Simulation summary

Q: What does rev-vdW-DF2 give for a single In_Si defect in the first atomic layer of Ti$_{5}$Si$_{3}$(0001) (Si/Ti termination) (relaxed In position: off-site)?
A: The z(In) − z(top atoms of clean surface) is 0.80 Å, the off-centre displacement of the indium atom is 0.82 Å, the shortest d(In–Ti) is 2.85 Å, the Bader charge of the indium atom is -0.65 e and the maximum host-atom displacement is 0.32 Å.